Computed values

DFT-r2SCAN gives Mn₄Ni₃CuAs₄ in P4̄3m, No. 215 a net magnetic moment μ of 1.42 μ_B/atom. DFT-r2SCAN predicts that AlTi₃N₅ in P6₃/mmc, No. 194 has a net magnetic moment μ of 0.00 μ_B/atom. DFT-r2SCAN gives Na₂ZnSn in Cmcm, No. 63 a net magnetic moment μ of 0.00 μ_B/atom. DFT-r2SCAN gives MgZnTc₂O₆ in R3, No. 146 a net magnetic moment μ of 0.00 μ_B/atom. r²SCAN+rVV10 gives Sr₃MgAs₂F₄ in R3m, No. 160 a net magnetic moment μ of 0.00 μ_B/atom. DFT-r2SCAN gives Na₃Ni₇Al₆O₂₄ in Amm2, No. 38 (remark: the magnetic order is undecided) a net magnetic moment μ of 0.07 μ_B/atom. DFT-r2SCAN predicts that LaGa3O6 in P21/c has a net magnetic moment μ of 0.00 μ_B/atom. DFT-r2SCAN gives LiWSbO₆ in Pbcn, No. 60 a net magnetic moment μ of 0.00 μ_B/atom. DFT-r2SCAN gives Mo₂O₃ in P4/mbm, No. 127 a net magnetic moment μ of 0.00 μ_B/atom. DFT-r2SCAN predicts that B2 PdBe in Pm3̄m, No. 221 has a net magnetic moment μ of 0.00 μ_B/atom. DFT-r2SCAN predicts that Lu₂ZnO₄ in Cmc2₁, No. 36 has a net magnetic moment μ of 0.00 μ_B/atom. r²SCAN+U+rVV10 predicts that BiCrGeO5 in Pnnm has a net magnetic moment μ of 0.00 μ_B/atom. DFT-r2SCAN gives Tl₄O(CO₃) in C2/m, No. 12 a net magnetic moment μ of 0.00 μ_B/atom. DFT-r2SCAN predicts that K₂LiIrH₆ in P3̄m1, No. 164 has a net magnetic moment μ of 0.00 μ_B/atom. r²SCAN+U gives FeInHf₂O₆ in P6/mmm, No. 191 (remark: the magnetic order is undecided) a net magnetic moment μ of 0.50 μ_B/atom. r²SCAN+rVV10 predicts that Cu₂NiWS₆ in P6₃/mmc, No. 194 (remark: the magnetic order is undecided) has a net magnetic moment μ of 0.00 μ_B/atom. r²SCAN+rVV10 gives AuNbSbTe4 in Amm2 a net magnetic moment μ of 0.00 μ_B/atom. r²SCAN+U predicts that TlFeO(CO₃) in P1̄, No. 2 has a net magnetic moment μ of 0.00 μ_B/atom. DFT-r2SCAN gives BeO in Pbca a net magnetic moment μ of 0.00 μ_B/atom. DFT-r2SCAN gives Mo₃CrC₃ in Pmm2, No. 25 a net magnetic moment μ of 0.01 μ_B/atom. DFT-r2SCAN predicts that ZrTiGe₂N₅ in P3m1, No. 156 has a net magnetic moment μ of 0.00 μ_B/atom. DFT-r2SCAN predicts that Th2Sc in Immm has a net magnetic moment μ of 0.00 μ_B/atom. r²SCAN+rVV10 gives HgBH₃Te in P3₁, No. 144 a net magnetic moment μ of 0.00 μ_B/atom. r²SCAN+rVV10 predicts that AlHTe in Pnma, No. 62 has a net magnetic moment μ of 0.00 μ_B/atom.